Q: What does HSE06 give for a (100)-oriented surface of ZnRh3Hf4 (I4/mmm, No. 139) (4.6 Å film)?
A: The work function is 3.98 eV.

Q: What does HSEsol give for a (110)-oriented slab of InAg2Y (about 10 Å thick, with Au for the outermost Ag)?
A: The N(E) within ~0.2 eV of EF is 0.361 states/eV per atom.

Task: estimate the MACE-MPA-0 (machine-learned potential) result for Sn3InAl4Cu4Sc4 (Immm, No. 71).
Answer: isotropic aggregate VS 2.882 km s⁻¹ and Debye temperature ΘD from the average sound velocity 363.7 K

Q: What does r2SCAN give for the neutral Ni vacancy (V_{Ni}) (next to 4 Cu and 8 Ni) in Cu4Ni3 (I4/mmm, No. 139) (35-atom cell)?
A: The average outward displacement of the defect's nearest neighbors is -0.026 Å and the maximum displacement of a host atom from its unrelaxed position is 0.055 Å.

Task: estimate the HSE06 result for the neutral Mg vacancy (V_{Mg}) (next to 12 Mg) in ZrMg3 (P4/mmm, No. 123) (48-atom cell, Zr-rich) (remark: doubtful: it includes the strain energy of another functional's geometry).
Answer: defect formation energy 1.08 eV

Q: What does r2SCAN give for AlAuS2 (R-3m, No. 166)?
A: The ΔEf is -0.88 eV atom⁻¹.

Q: What does PBEsol give for a neutral Cu antisite on the Y site (Cu_{Y}) (12-fold site) in Cu2AgY5 (I4/mcm, No. 140) (32-atom cell)?
A: The N(E) within ~0.4 eV of EF is 1.143 states/eV per atom.

Task: estimate the PET-MAD-S 1.6 (machine-learned potential) result for As on the Si site (As_{Si}) (site 5 of 8) in GeSi4C2 (Cm, No. 8) (1 in 24).
Answer: substitutional energy -0.04 eV